Calculations on the reaction O-H* + Ru(C6H6)(chd) → O-Ru(chd)(C6H6·H)* (Ru(C6H6)(chd) = (benzene)(1,3-cyclohexadiene)ruthenium) on amorphous Ta2O5 surface bearing 4.7 OH groups per nm² (1.27 nm² supercell, gas pressure 10 Pa) with transition-state theory on rev-vdW-DF2//r2SCAN+rVV10 (remark: this method missed its lab check on sticking probabilities; a lower path may exist; one patch of a glass that a learned potential made; the slab has a lower form; with estimated vibrations) yield a common logarithm of the forward reaction rate coefficient (per second, from the adsorbed state) at 250 °C of -0.4.
With r2SCAN ΔSCF on r2SCAN+rVV10 geometries, we obtain for a Cl atom (bonded to Cl) of intact adsorbed Cl2 on Ir(111)-(2×2) with 0.25 ML of O in fcc sites (coverage 0.98 × 10¹⁴ cm⁻²) (remark: not checked against measurements; at best metastable, as a reacted form is lower) a Cl 2p3/2 binding energy shift relative to Cl bonded to Cl in gas-phase Cl2, after adding the work function of the adsorbate-free surface of -6.27 eV, an initial-state part of the Cl 2p3/2 XPS chemical shift relative to chlorine bonded to one neighboring chlorine in Cl2 vapor (work function of the surface before adsorption added) of -1.42 eV and a core-hole screening component of the Cl 2p3/2 XPS shift relative to Cl-bonded Cl in gaseous Cl2 after adding the work function of the surface without the adsorbate of -4.85 eV.
With ωB97X-D3(BJ), we obtain for the transition state of the gas-phase protolysis Ru(C2H5)Cp(CO)2 + H2O2 → Ru(OOH)Cp(CO)2 + C2H6 (singlet PES) an incipient H–C bond distance of 1.31 Å and a Mayer bond order of the forming H-C bond of 0.49.
Calculations on the cleavage of the Ge–Si bond by aqueous F⁻ in the GeH(SiH3)(OH)-SiH3 cluster model of SiGe (1 M etchant, +3 explicit H2O, direct reaction, no adduct formed) with PBE0-D3(BJ)/SMD//B3LYP-D4 (remark: this method missed its lab check) yield a Gibbs free energy of the reactant complex relative to the separated reactants at 25 °C of 22.4 kJ/mol, an intermediate free energy referenced to the free reactants (bond broken, entering group bonded to the centre, 25 °C) of 132.6 kJ/mol, a Gibbs free energy change from the isolated reactants to the second transition state (hydrogen transfer) at 25 °C of 135.1 kJ/mol and a ΔG(separated reactants → product complex) at 25 °C of 47.4 kJ/mol.
With rev-vdW-DF2, we obtain for tantalum substituted for one aluminum atom 5.5 Å beneath the aluminum-terminated (110) surface of gamma TiAl ((hkl) based on the 4-atom cell) a signed vertical distance of Ta above the clean slab's top atoms of -5.51 Å, an off-center displacement of Ta of 0.03 Å, a minimum Ta–Ti interatomic distance of 2.79 Å, a minimum Ta–Al interatomic distance of 2.83 Å, a Bader net atomic charge Q(Ta) of -1.10 e and a maximum host-atom displacement Δr_max of 0.07 Å.
With a collision-limit estimate on r2SCAN-D4//PBE0-D3(BJ), we obtain for the gas-phase reaction In(SiCl3)Cl2 → InCl2 + SiCl3 (remark: not checked against measurements) an upper bound on log10(k∞/s⁻¹) at 200 °C of -5.6, an upper bound on log10(k∞/s⁻¹) at 300 °C of -1.3 and an upper bound on log10(k∞/s⁻¹) at 400 °C of 1.7.
Calculations on an O atom (neighbours Zn at 1.92 Å (which has 4 O), Zn at 1.94 Å (4 O), Ga at 1.95 Å (5 O), Zn at 2.05 Å (5 O); 2.42 Å from the defect) at interstitial H (charge -1; as H on metal; nearest metals Ga at 1.6 Å, Ga at 2.0 Å, Zn at 2.6 Å, Zn at 3.1 Å and In at 3.3 Å) in amorphous oxide with a metal composition of In:Ga:Zn = 2:1:3 with r2SCAN (remark: not checked against measurements; a learned potential made the glass; usually not the lowest form at this charge; without the cell's charged background, about 0.2 eV higher per unit of positive charge; with the core hole its sign may differ) yield an initial-state O 1s core-level binding energy shift relative to the O average in the defect-free film of -0.29 eV and an initial-state O 1s core-level shift (CLS) from the same atom's binding energy in the pristine structure of -0.72 eV.
With PBEsol, we obtain for a Ru adatom on a pseudomorphic monolayer of Ag on Ru(0001) (remark: the same calculation in r2SCAN+rVV10 missed its lab check on metal adatoms; the added element's arrangement is assumed) an adatom adsorption energy E_ads (gas-phase atom as zero, negative if bound) of -3.128 eV.
With rev-vdW-DF2, we obtain for the reaction Ir(acac)2* + H* → Ir(acac)* + Hacac* on Si-terminated IrSi(011) (axes b < a < c) (Hacac: acetylacetone (enol), acac: acetylacetonate) (remark: this method missed its lab check; a much lower path may exist; only an estimate, as no saddle converged) an activation energy relative to the separately adsorbed reactants of 1.75 eV.
With ωB97M-V//r2SCAN+rVV10, we obtain for the reaction O-H* + Ru(tmm)(CO)3 → O-Ru(CO)3(tmm·H)* (Ru(tmm)(CO)3 = tricarbonyl(trimethylenemethane)ruthenium) at a full inhibitor layer of butyl(dimethylamino)dimethylsilane (bound by SiMe2(nBu)(NMe2) + H* → SiC6H15* + C2H7N; 2.1 per nm²) on amorphous SiO2 surface bearing 4.1 OH groups per nm² (supercell area of 1.45 nm²) (remark: not checked against measurements; one patch of a glass that a learned potential made; the slab has a lower form) a ΔE_rxn (separated reactants → adsorbed products) of -0.06 eV.
With PBEsol ΔSCF on r2SCAN+rVV10 geometries, we obtain for an N atom (bonded to 2 C and Si, and to Ga of the surface) of intact adsorbed SiMe3(NMe2) on bare GaAs(110) (coverage 0.74 per nm²) (remark: its lab check passed, but had no case like this) a N 1s binding energy (referenced to the vacuum level of the adsorbate-free surface, calibrated to one measured line) of 404.52 eV.
Calculations on TiO2 with a rutile-type crystal structure ((111) film at 25% of the full misfit strain on WO2, space group C2/c, ideal rutile axes with a ≤ b, single domain, T = 0 K, constant strain) with r2SCAN+rVV10 with PBEsol's Born charges and ε∞ (remark: this method missed its lab check; undoped rutile TiO2 comes out much too soft) yield a minimum principal static relative permittivity of 156, a middle eigenvalue of ε_static of 162 and a max. principal static k-value of 329.
With scalar-relativistic r2SCAN, we obtain for a two-atom system of uncharged Ni and Kr in free space (lowest electronic state found, positive when Kr carries the partial positive charge) a dipole moment μ at an interatomic distance of 0.25 Å of 5.04 D, a dipole moment μ at an interatomic distance of 0.3 Å of 1.33 D, a dipole moment μ at an interatomic distance of 0.35 Å of 1.08 D, a dipole moment μ at an interatomic distance of 0.4 Å of 1.40 D, a dipole moment μ at an interatomic distance of 0.45 Å of 4.02 D and a dipole moment μ at an interatomic distance of 0.5 Å of 2.07 D.
With RPBE//r2SCAN+rVV10, we obtain for the reaction SiPh(OMe)3 → C9H13O3Si* + H* (by C-H scission; SiPh(OMe)3 = trimethoxy(phenyl)silane) on clean molybdenum (110) surface (supercell area of 1.12 nm²) (remark: r2SCAN+rVV10 missed its lab check on barriers; crowded by its periodic images) an activation barrier relative to the adsorbed state of 0.95 eV and a saddle-point energy relative to the isolated reactants of -0.21 eV.
With r2SCAN-D4//ωB97X-D3(BJ), we obtain for gaseous Hf(NEt2)3 (name: tris(diethylamido)hafnium) (remark: not checked against measurements; more diffuse functions might bind the anion more) an EA_ad of -0.01 eV and a first VDE of the corresponding monoanion of 0.03 eV.
With PBEsol, we obtain for a Se atom occupying a N lattice site (Se_N) in beta-silicon nitride [#176] (N 2c site on the threefold axis, +1 charge state) (remark: its small supercell probably lowers the symmetry) a Se–Si interatomic distance (3 closest Si neighbours) of 2.19 Å and a stretching force constant between selenium and each of its 3 nearest silicon atoms of 12.6 eV/Å².
With r2SCAN+rVV10, we obtain for CCl4 adsorbed on bare Cu(111) (coverage 1.14 per nm², intact) (remark: at best metastable, as a reacted form is lower in r2SCAN+rVV10) an adsorption-induced deformation energy of the surface of 0.03 eV, an adsorbate distortion energy of 0.02 eV, an interaction energy of the deformed adsorbate and surface of -0.61 eV, a nonlocal dispersion contribution to the adsorption energy of -0.46 eV, a zero-point energy change upon adsorption (ΔZPE) of -0.01 eV and a highest harmonic wavenumber of the adsorbate of 743 cm-1.
Calculations on the eighth transition state in the aqueous cleavage of the Si-N bond of Si(NH2)3-NHSi(OH)3 (a cluster model of silicon nitride) by HF with H3O⁺ (3 further explicit waters, etchant at 1 mol/L, its parts already together, associative path; at this point: Si-N breaks) with ωB97M-V/SMD//B3LYP-D4 yield a Si-N WBO (bond to leaving group) of 0.11, an IAO partial charge of the central Si of 1.82 e and an IAO partial charge of the leaving nitrogen atom of -1.03 e.
Calculations on Pd on S's site in free-standing monolayer PdS2 (pentagonal) with rev-vdW-DF2 yield a charge state with the lowest formation energy at midgap EF of 0.00 e.
Calculations on SiMe3(NHSiMe3) adsorbed on Si(100)-(2×1), with one H on each dimer atom (molecular adsorption, coverage 0.85 nm⁻²) with r2SCAN+rVV10 yield a minimum nonbonded N(ads)···H(surf) distance of 2.71 Å.
Calculations on hexagonal GaV2C [#194] with RPBE (remark: not checked against measurements) yield a squared Drude plasma frequency (ħω_p)² along a of 17.5 eV² and a cc component of the squared intraband plasma frequency, (ħω_p,cc)² of 8.18 eV².
With TASK on r2SCAN geometries, we obtain for Si3Ge in the P-4m2 structure with 2.08% substitution of Ge by In (2.5×10²⁰ cm⁻³) (non-SOC calculation, ordered alloy host at its undoped r2SCAN lattice constants, periodic neutral impurity array) (remark: the same calculation in HSE06 missed its lab check) a computed doping-induced change in the separation of the host-like conduction and valence band edges of -0.084 eV.
Calculations on an isolated pair of neutral Sc and Mn atoms (lowest electronic state found, relative to the separate atoms) with scalar-relativistic Hartree-Fock (remark: not checked against measurements) yield an E_int at R = 0.5 Å of 1003.4 eV, an E_int at R = 0.6 Å of 537.1 eV, an E_int at R = 0.7 Å of 292.7 eV, an E_int at R = 0.8 Å of 169.8 eV, an E_int at R = 0.9 Å of 104.0 eV and an E_int at R = 1 Å of 67.23 eV.
With HSE06+rVV10 on r2SCAN+rVV10 geometries, we obtain for one Pt atom on free-standing pristine monolayer InSe (remark: the same calculation in r2SCAN+rVV10 missed its lab check) an Eb at the lowest-energy site, relative to the free atom (positive = bound) of 5.38 eV and a saddle-point energy for permeation relative to the free atom of -3.39 eV.